At the r2SCAN+rVV10 level, orthorhombic ZnZr3N (zinc zirconium nitride) (Pmmm, orthorhombic) shows a density of states within about 0.2 eV of the Fermi level of 0.553 states/eV per atom.

At the LAK level, Al4NP2Bi (P-4m2) shows a density of states within about 0.2 eV of the Fermi level of 0.077 states/eV per atom.

According to WC, rhombohedral Lu2RuNi3 intermetallic (R-3m, rhombohedral) (ε_biax = -3.6% in the (10-10) plane, all other strains zero) has a density of states within about 0.2 eV of the Fermi level of 0.823 states/eV per atom, an energy relative to the unstrained cell of 47.53 meV/atom and a mean in-plane stress, positive in tension of -16.42 GPa.

According to GAM, NbPd2 (Immm) has a density of states within about 0.2 eV of the Fermi level of 0.675 states/eV per atom, a mean Fermi velocity of 4.844 10⁵ m/s, a Drude plasma energy (mean over directions) of 5.299 eV and a resistivity times mean free path, ρλ (mean over directions) of 9.361 10⁻¹⁶ Ω m².

According to r²SCAN, tetragonal MgSc3Cu2 intermetallic (P4/mmm, tetragonal) (in the unit cell of MgSc3Ru2) has a density of states within about 0.2 eV of the Fermi level of 0.628 states/eV per atom, a Drude plasma energy (mean over directions) of 4.170 eV, a Drude plasma energy (in the basal plane) of 4.404 eV, a Drude plasma energy (along c) of 3.657 eV, a resistivity times mean free path, ρλ (mean over directions) of 13.31 10⁻¹⁶ Ω m² and a resistivity times mean free path, ρλ (in the basal plane) of 12.47 10⁻¹⁶ Ω m².

According to PBEsol+SOC, Gd3CoSn (Pm-3m) has a density of states within about 0.2 eV of the Fermi level of 0.939 states/eV per atom, a largest spin moment on one atom of 6.779 μB and a largest orbital moment on one atom, in size of 0.054 μB.

According to GGA-PBEsol, cubic SrCaZnGa intermetallic (F-43m, cubic) (in the unit cell of SrCaMgGa) has a density of states within about 0.2 eV of the Fermi level of 0.679 states/eV per atom, a Drude plasma energy (mean over directions) of 4.789 eV and a resistivity times mean free path, ρλ (mean over directions) of 13.45 10⁻¹⁶ Ω m².

According to LDA, trigonal GeSiC (P3m1, trigonal) (under 9 GPa) has a density of states within about 0.2 eV of the Fermi level of 0.189 states/eV per atom.